Calculated properties

Task: estimate the DFT (r2SCAN) result for Cd1 I1 O6 Rh1 (No. 163).
Answer: mean Bader charge (Cd) 1.46 e, mean Bader charge (Rh) 1.46 e, mean Bader charge (I) 3.44 e and mean Bader charge (O) -1.06 e

Q: What does r²SCAN+rVV10 give for Au2 Ca1 Sb2 (No. 11)?
A: The absorption of a small sphere in water (400 to 700 nm) is 13 μm²/μm³ and the absorption of a small sphere in water (700 to 1350 nm) is 4.3 μm²/μm³.

Task: estimate the DFT (r2SCAN) result for Ag1 Se6 Ti3 (No. 148).
Answer: mean Bader charge (Ag) 0.46 e, mean Bader charge (Ti) 1.69 e and mean Bader charge (Se) -0.92 e

Task: estimate the DFT (r2SCAN) result for TbPtSi (Pnma).
Answer: electrons per atom (filled shells, Tb 5d) 2.2, band centre from the Fermi level (filled shells, Tb 5d) -2.98 eV, electrons per atom (filled shells, Pt 5d) 8.9, band centre from the Fermi level (filled shells, Pt 5d) -3.96 eV, electrons per atom (filled shells, Si 3p) 3.0 and band centre from the Fermi level (filled shells, Si 3p) -3.31 eV

Task: estimate the DFT (r2SCAN) result for La1 Mn2 Si2 (No. 139).
Answer: absorption of a small sphere in water (400 to 700 nm) 13 μm²/μm³ and absorption of a small sphere in water (700 to 1350 nm) 4.2 μm²/μm³

Q: What does DFT (r2SCAN) give for Ce3 Ga2 Ni2 (No. 57)?
A: The formation energy is -0.51 eV/atom.

Q: What does DFT (r2SCAN) give for Cu1 Ga1 Sr1 (No. 189)?
A: The interband ε2 (0.5 eV) is 67, the interband ε2 (0.75 eV) is 42, the interband ε2 (1 eV) is 26, the interband ε2 (1.25 eV) is 24, the interband ε2 (1.5 eV) is 19 and the interband ε2 (2 eV) is 16.

Q: What does DFT (r2SCAN) give for C1 Hf1 Mg1 Zr2 (No. 123)?
A: The mean Bader basin volume (Mg) is 6.9 Å³, the mean Bader basin volume (Hf) is 25.8 Å³, the mean Bader basin volume (Zr) is 22.5 Å³ and the mean Bader basin volume (C) is 17.8 Å³.